Within PBE, orthorhombic SnWO5 (space group Pmn21, orthorhombic) ((001) biaxial strain, ε = -2%) is found to have a calculated bandgap energy of 0.73 eV. tetragonal Ba2TiSnO6 (space group P4/mmm, tetragonal) was studied in PBE, where its lattice parameter along the a axis equals 5.788 angstrom, its length of lattice vector c equals 4.115 angstrom, its density equals 6.471 g/cm^3 and its nearest-neighbor distance averaged over all atoms equals 2.191 angstrom. Within r2SCAN, In2AlSb2As (space group P3m1) (-1.2% biaxial strain in the (0001) plane) is found to have a mean atomic volume of 30.5 Å^3/atom. tetragonal PbZrO2Se (space group P4mm, tetragonal) ((100) biaxial strain, ε = -1%) was studied in PBE, where its length of lattice vector c equals 6.098 angstrom, its density equals 6.863 g/cm^3, its nearest-neighbor distance averaged over all atoms equals 2.297 angstrom, its shortest center-to-vertex distance in the Se coordination polyhedron equals 2.599 angstrom, its longest Se–neighbour distance in the first coordination sphere equals 2.599 angstrom and its εzz (z normal to the (100) plane) equals 0.803 %.